{"compound": "In4Sn3O12", "space_group": "P-1", "method": "a calculation of effective masses (r²SCAN on HSE06's structure, without spin-orbit coupling)", "splitting between the spin-up and spin-down conduction band minima [eV]": 0.00, "energy of the next band above the CBM at the same k-point, relative to the CBM [eV]": 2.41, "smallest energy separation to the next band among states near the valence band maximum [eV]": 0.00, "lowest hole effective mass in any crystal direction [mₑ]": 6.31, "hole effective mass in the heaviest direction [mₑ]": 21.15, "abs(Ev↑ − Ev↓) [eV]": 0.00}